Calculated properties

Task: estimate the r2SCAN result for the holmium rhodium germanide Ho₄Rh₇Ge₆ (Im3̄m).
Answer: λ_ep 0.36, proportion of the total e-ph coupling strength λ carried by the three lowest-lying branches 8 %, critical temperature for superconductivity with the 4f electrons treated as nonmagnetic 0.12 K, anisotropic-gap critical temperature with the 4f electrons treated as non-magnetic 0.20 K, McMillan T_c neglecting 4f magnetic moments 0.13 K and Allen–Dynes T_c neglecting 4f magnetic moments 0.14 K

Q: What does r2SCAN give for La2TiS5 (Pnma) (at 600 K)?
A: The frequency below which phonons contribute 50% of κ_L in 100 nm grains is 56 cm-1 and the frequency below which phonons contribute 90% of κ_L in 100 nm grains is 146 cm-1.

Task: estimate the r2SCAN+U result for GdMn2O5 (Pbam) (at 600 K).
Answer: phonon frequency below which 50% of the heat is carried 65 cm-1 and phonon frequency below which 90% of the heat is carried 197 cm-1

Q: What does r2SCAN give for MgZnF4 (Pnc2) (at 300 K)?
A: The frequency below which phonons contribute 50% of κ_L in 100 nm grains is 89 cm-1 and the frequency below which phonons contribute 90% of κ_L in 100 nm grains is 247 cm-1.

Q: What does r2SCAN+SOC give for n-type carriers in BaCu₂SnSeS₃ (P1)?
A: The Seebeck coefficient (1e+18 cm⁻³ doping, 900 K) is -511 μV K⁻¹, the Seebeck coefficient (1e+19 cm⁻³ doping, 900 K) is -321 μV K⁻¹, the Seebeck coefficient (1e+20 cm⁻³ doping, 900 K) is -156 μV K⁻¹ and the Seebeck coefficient (1e+21 cm⁻³ doping, 900 K) is -65 μV K⁻¹.

Task: estimate the r2SCAN result for the strontium platinum hafnium oxide Sr₂PtHfO₆ (C2/m).
Answer: cell volume per atom 13 Å³/atom

Q: What does r2SCAN give for Cu2Ga2SeS3 (C2)?
A: The F_vib(50 K) is 37 meV atom⁻¹, the F_vib(100 K) is 33 meV atom⁻¹, the F_vib(200 K) is 16 meV atom⁻¹, the F_vib(298 K) is -11 meV atom⁻¹, the F_vib(600 K) is -137 meV atom⁻¹ and the F_vib(1000 K) is -362 meV atom⁻¹.

Q: What does r2SCAN give for dihafnium silicide (I4/mcm)?
A: The λ_ep is 0.25, the proportion of the total e-ph coupling strength λ carried by the three lowest-lying branches is 15 %, the superconducting transition temperature is 0.00 K, the T_c (anisotropic) is 0.00 K, the phonon-enhanced Sommerfeld coefficient is 3.6 mJ/(K² mol of formula units) and the DOS at E_F summed over both spin channels is 0.41 per eV per atom.